Simulation summary

Sb(SO4)F3 in P213, No. 198 by r²SCAN+rVV10 => mean electron mass 0.78 electron masses
lithium antimonate in Pnna, No. 52 by r²SCAN+rVV10, without spin-orbit coupling, over all directions => mean electron mass 0.44 electron masses
CaMgS2 in Fd-3m, No. 227 by r²SCAN+rVV10, without spin-orbit coupling, over all directions => mean electron mass 0.50 electron masses
RbNaTeO3 in P21/c, No. 14 by r²SCAN+rVV10 => mean electron mass 1.03 electron masses
YSnF7 in P21 by r2SCAN meta-GGA => mean electron mass 0.88 electron masses
Ga4Al2O9 in C2/m, No. 12, carriers: electrons by HSE06 with spin-orbit coupling where it matters, over all directions => mean electron mass 0.32 electron masses
BaO in P63/mmc by r²SCAN, without spin-orbit coupling, over all directions => mean electron mass 0.43 electron masses [measured: BaO (phase not stated): electron mass 0.59 m_e (600 K, Hall mobility)]
KNaBi2Ti2O8 in P21 by r²SCAN+rVV10 => mean electron mass 1.18 electron masses
BeGa2Se4 in I-4, No. 82 by r²SCAN+rVV10, without spin-orbit coupling, over all directions => mean electron mass 0.29 electron masses
Ca23HgSb8(BO3)8 in P3, No. 143 by r²SCAN, without spin-orbit coupling, over all directions => mean electron mass 0.31 electron masses
perovskite YGaO3 in Pnma by r²SCAN, without spin-orbit coupling, over all directions => mean electron mass 0.48 electron masses
α-alumina in R-3c, No. 167 by r²SCAN, without spin-orbit coupling, over all directions => mean electron mass 0.40 electron masses
Mg4Sb2O9 in P-3c1, No. 165, carriers: electrons by HSE06 with spin-orbit coupling where it matters, over all directions => mean electron mass 0.38 electron masses
BeGaSiN3 in Pna21, No. 33 by r2SCAN meta-GGA => mean electron mass 0.40 electron masses
Cu3GaAl8O15 in P1, No. 1 by r²SCAN, without spin-orbit coupling, over all directions => mean electron mass 0.63 electron masses
Zn2GaPN4 in Pc, No. 7 by HSE06 with spin-orbit coupling where it matters, over all directions => mean electron mass 0.32 electron masses